Calculated properties

PBE predicts that CuAlCr2Se6 (R3) (remark: doubtful: it includes the strain energy of another functional's geometry) has a formation energy from the elements of -0.4 eV per atom.

r²SCAN predicts that nickel monoantimonide (Fm3̄m, #225) has a calculated bandgap of 0.0 eV.

PET-MAD-S 1.6 (machine-learned potential) predicts that BaSrF₄ (P4/mmm, #123) has a bulk modulus B0 of 66 GPa.

HSE06 gives BaCaZrTiO₆ (F4̄3m, #216) a calculated bandgap of 3.9 eV.

PBEsol predicts that manganese monotelluride (P6₃/mmc, #194) (P = 6 GPa) (remark: doubtful) has a DOS within ~0.2 eV of EF of 0.578 states/eV per atom.

PBEsol gives BAlAsSb (R3m, #160) a lowest q = 0 optical phonon frequency ν_opt (minus sign if imaginary) of 74.77 cm⁻¹.

rVV10 predicts that GeGa2Se2Te2 (R-3m) has a calculated bandgap of 0.0 eV.

r2SCAN+rVV10 predicts that open-framework elemental silicon (Si24) has an orientationally averaged effective hole mass (harmonic average) of 0.295 m0. When Si (Fd-3m) is measured, the hole mass is 0.49 m_e (300 K).

PET-MAD-S 1.6 (machine-learned potential) gives HfGeN₂ (C2/m, #12) (remark: without LO-TO splitting) a highest phonon wavenumber at q = 0 (without LO–TO splitting) of 822 cm⁻¹.

PBE gives Ba₂BiNbO₆ (Fm3̄m, #225) an effective mass of electrons of 0.97 m0.

LDA predicts that AgPd₆AuSn₄ (P3̄m1, #164) (P = 3 GPa) (remark: doubtful) has a DOS within ~0.4 eV of EF of 0.371 states/eV per atom.

PBE gives In2AlP2Sb (I-4m2) a cell parameter a of 4.256 Å, a lattice parameter c of 18.03 Å, a density of 4.478 g cm⁻³, an avg. NN distance rNN of 2.556 Å, a minimum first-shell distance around Al of 2.450 Å and a longest center-to-vertex distance in the Al coordination polyhedron of 2.450 Å.

PBE+U gives Mn₂CrSO₇ (P2₁, #4) a cell volume per atom of 15 Å3/atom.

revPBE predicts that MoCuAl (Imma, #74) (P = 12 GPa) has a DOS within ~0.2 eV of EF of 0.715 states/eV per atom.

PBEsol predicts that HfZrMoN3 (P-3m1) has a formation energy from the elements of -1.4 eV per atom.

LDA predicts that NbMnCoTl (F-43m) (remark: not the ground state; doubtful: it includes the strain energy of another functional's geometry) has a formation energy from the elements of 0.2 eV per atom.

r2SCAN+rVV10 predicts that LiAlPI (P6₃mc, #186) (remark: doubtful) has a DOS within ~0.2 eV of EF of 0.076 states/eV per atom.

PBE gives Rb₅AuSe₃ (P6̄2m, #189) a lowest q = 0 optical phonon frequency ν_opt (minus sign if imaginary) of 20.17 cm⁻¹.

HSE06 predicts that VMoSe₃S (P3m1, #156) has a magnetic moment per atom of 0.2 μ_B/atom.

PBEsol predicts that ScInY₂O₆ (R3, #146) has a calculated bandgap of 3.8 eV.

vdW-DF-cx gives K₂PdC₂ (P3̄m1, #164) (uniaxially strained by +2.4% along [0001]) a lowest q = 0 optical phonon frequency ν_opt (minus sign if imaginary) of 55.77 cm⁻¹.

PBEsol gives InAlSb₂ (P3m1, #156) (biaxially strained by -0.5% in the (0001) plane) a strain perpendicular to the (0001) plane of 0.296 %.

PBE gives a sheet of InCl (on the lattice of InBr) an orientationally averaged effective hole mass (harmonic average) of 0.701 m0.

PET-OMAD-S (machine-learned potential) gives niobium monophosphide (I4₁md, #109) (uniaxially strained by -1% along [110]) a lowest q = 0 optical phonon frequency ν_opt (minus sign if imaginary) of 171.1 cm⁻¹.